Calculations on La2Au4Ge3Bi (P-4m2, tetragonal) with r2SCAN meta-GGA yield a resistivity times mean free path along worst axis of 43.6 ×10⁻¹⁶ Ω m².

Calculations on Ba2CuAl7 (P-4m2, tetragonal) with r2SCAN meta-GGA yield a states at the Fermi level per eV per atom of its element (Ba 5d) of 0.40, a states at the Fermi level per eV per atom of its element (Cu 3d) of 0.11 and a states at the Fermi level per eV per atom of its element (Al 3p) of 0.29.

With r2SCAN meta-GGA, we obtain for Ti2MnPt9 (P4/mmm, tetragonal) an elastic constant (C11) of 349 GPa, an elastic constant (C12) of 191 GPa, an elastic constant (C13) of 193 GPa, an elastic constant (C33) of 347 GPa, an elastic constant (C44) of 127 GPa and an elastic constant (C66) of 130 GPa.

Calculations on AgCu3Pd4O12 (Im-3, cubic) with r²SCAN+U yield an energy of formation of -0.53 eV/atom.

Calculations on K3LaBi2S6 (C2/m, monoclinic) with r²SCAN+rVV10 yield a band centre from the valence band top (filled shells, Bi 6s) of -9.38 eV, an electrons per atom (filled shells, Bi 6p) of 2.1, an electrons per atom (filled shells, S 3p) of 4.9 and a band centre from the valence band top (filled shells, S 3p) of -1.47 eV.

Calculations on Cs3Pm2AcTe6 (C2/m, monoclinic) with r²SCAN+rVV10 (remark: 4f levels left out) yield an energy above hull of 5 meV/atom, a density of 5.51 g/cm³ and a formation energy with spin-orbit coupling of -1.695 eV/atom.

Calculations on Sc3Co2Ag (P4/mmm, tetragonal) with r2SCAN meta-GGA yield a plasma frequency of 3.68 eV, a rms Fermi velocity of 4.68 ×10⁵ m/s, a resistivity times mean free path of 18.4 ×10⁻¹⁶ Ω m², a lowest plasma frequency of 1.17 eV, a highest plasma frequency of 4.43 eV and a resistivity times mean free path along best axis of 13.1 ×10⁻¹⁶ Ω m².

Experimentally, ScP (Fm-3m) has a density of 3.365 g/cm³ (NaCl type, powder, x-ray density). With r2SCAN meta-GGA, we obtain for NaCl-type scandium phosphide a shear modulus of 70.0 GPa, a Young's modulus of 171 GPa, a Poisson ratio of 0.22, a density of 3.35 g/cm³, a hydrostatic bulk modulus of 103 GPa and a universal anisotropy index of 0.30.

With r²SCAN shifted to the HSE06 gap, we obtain for LiBi3O4Cl2 (Amm2, orthorhombic) a refractive index at 589 nm (along a) of 2.28, a refractive index at 589 nm (along b) of 2.29 and a refractive index at 589 nm (along c) of 2.16.

Calculations on C10H10N2O2S (Cc, monoclinic) with r²SCAN+rVV10 yield a field gradient Vzz (S) of -25.4 ×10²¹ V/m², a field gradient's asymmetry (S) of 0.73, a quadrupole coupling size (S) of 42.6 MHz and a highest NQR line (S) of 23.1 MHz.

In experiments on InSeBr (CdCl2 type, R-3m), the density is 5.11 g/cm³ (experimental density, not X-ray). Calculations on InSeBr (indium selenide bromide) (C2/m, monoclinic) with r²SCAN+rVV10 yield an energy above hull of 46 meV/atom, a cohesive energy of 3.08 eV/atom and a density of 4.91 g/cm³.

Calculations on Sc2AlSnC (P4/mmm, tetragonal) with r2SCAN meta-GGA yield a plasma frequency of 4.17 eV, a rms Fermi velocity of 4.82 ×10⁵ m/s, a resistivity times mean free path of 14.9 ×10⁻¹⁶ Ω m², a lowest plasma frequency of 4.13 eV, a highest plasma frequency of 4.24 eV and a resistivity times mean free path along best axis of 13.9 ×10⁻¹⁶ Ω m².

Calculations on BaCeCuSe3 (Cmcm, orthorhombic) with r²SCAN+rVV10 shifted to the HSE06 gap yield a calculated onset above band gap of 0.87 eV, an onset of direct absorption at 10 per μm of 4.13 eV, a direct absorption at 589 nm of 0.00 per μm and an efficiency of an ideal solar cell 0.5 μm thick by direct absorption of 4.7 %.

Calculations on RbAc2AgS4 (Cmcm, orthorhombic) with r²SCAN+rVV10 yield a mean Bader charge (Rb) of 0.83 e, a mean Bader charge (Ag) of 0.26 e, a mean Bader charge (Ac) of 2.05 e and a mean Bader charge (S) of -1.30 e.

With r2SCAN meta-GGA, we obtain for MgCr5S8 (I-4m2, tetragonal) a magnetisation of 0.72 T.

With r²SCAN+rVV10, we obtain for RuMo2Te4 (P-1, triclinic) a mean electron mass of 0.84 m_e.

With r2SCAN meta-GGA, we obtain for FeCo7 (R-3m, rhombohedral) a nearest neighbours (Co–Co) of 2.42 Å and a nearest neighbours (Fe–Co) of 2.42 Å.

Calculations on Sc3TaRu4 (I4/mmm, tetragonal) with r2SCAN meta-GGA yield a volume of 16.1 Å³/atom.

Calculations on Tl2Ba3UO9 (P-3m1, trigonal) with r²SCAN shifted to the HSE06 gap yield a calculated onset above band gap of 0.46 eV, an onset of direct absorption at 10 per μm of 3.56 eV, a direct absorption at 589 nm of 0.00 per μm and an efficiency of an ideal solar cell 0.5 μm thick by direct absorption of 6.4 %.

With r2SCAN meta-GGA, we obtain for EuNi5 (P6/mmm, hexagonal) (remark: metallic, and in good metals electrons carry most of the heat) a bulk over shear modulus of 2.14, a longitudinal sound speed of 5.05 km/s, a transverse sound speed of 2.71 km/s, a mean sound speed of 3.03 km/s, a Debye temperature of 377 K and a minimum lattice thermal conductivity of 1.0 W/(m K).

With r2SCAN meta-GGA, we obtain for Au4Al (Cmmm, orthorhombic) a mean Bader charge (Au) of -0.53 e and a mean Bader charge (Al) of 2.12 e.

Calculations on Ti2Au2In (P4/mbm, tetragonal) with r2SCAN meta-GGA yield a states at the Fermi level per eV per atom of its element (Ti 3d) of 0.69, a states at the Fermi level per eV per atom of its element (Au 5d) of 0.064, a states at the Fermi level per eV per atom of its element (In 5s) of 0.028 and a states at the Fermi level per eV per atom of its element (In 5p) of 0.11.

Calculations on NbNi4 (Imma, orthorhombic) with r2SCAN meta-GGA yield a reflectance (450 nm) of 65 %, a reflectance (550 nm) of 67 %, a reflectance (633 nm) of 65 % and a reflectance (650 nm) of 65 %.

Calculations on Cu2PS3 (Imm2, orthorhombic) with r2SCAN meta-GGA yield a mean Bader charge (Cu) of 0.56 e, a mean Bader charge (P) of 0.93 e and a mean Bader charge (S) of -0.68 e.

Calculations on Fr2TeO2F4 (C2/m, monoclinic) with r²SCAN shifted to the HSE06 gap yield a refractive index at long wavelengths of 1.62, an electronic permittivity of 2.61, a refractive index at 589 nm of 1.63, a birefringence at long wavelengths of 0.090, a birefringence at 589 nm of 0.096 and a Abbe number of 58.

With r²SCAN+rVV10 shifted to the HSE06 gap, we obtain for KSnH (P21/m, monoclinic) a refractive index at 589 nm (at 5° from a) of 2.46, a refractive index at 589 nm (nearly perpendicular to the ab plane) of 3.08 and a refractive index at 589 nm (along b) of 4.49.

Calculations on Li2NpN2 (P-3m1) with r2SCAN meta-GGA yield a sizes of spin moments (with spin-orbit coupling, Np) of 2.55 μB.

Calculations on Fr2AuAs (Cmcm) with r²SCAN+rVV10 yield an energy above hull of 0.0 meV/atom, a density of 7.98 g/cm³ and a formation energy with spin-orbit coupling of -0.562 eV/atom.

Calculations on La3Ga8 (Immm, orthorhombic) with r2SCAN meta-GGA yield an electrons per atom (filled shells, Ga 4p) of 2.1 and a band centre from the Fermi level (filled shells, Ga 4p) of -3.02 eV.

Calculations on Zr3TeI7 (P3m1, trigonal) with r²SCAN+rVV10 yield a nearest neighbours (Zr–Te) of 2.84 Å and a nearest neighbours (Zr–I) of 2.88 Å.

Calculations on Mg2HfPt (F-43m, cubic) with r2SCAN meta-GGA yield a shear modulus of 60.0 GPa, a Young's modulus of 153 GPa, a Poisson ratio of 0.28, a density of 9.90 g/cm³, a hydrostatic bulk modulus of 116 GPa and a universal anisotropy index of 1.7.

Calculations on Ba2AuIn3Sn4 (P-4m2) with r2SCAN meta-GGA yield an electrons per atom (filled shells, In 5p) of 2.2, a band centre from the Fermi level (filled shells, In 5p) of -3.66 eV, an electrons per atom (filled shells, Sn 5s) of 1.5, a band centre from the Fermi level (filled shells, Sn 5s) of -7.39 eV, an electrons per atom (filled shells, Sn 5p) of 2.9 and a band centre from the Fermi level (filled shells, Sn 5p) of -2.86 eV.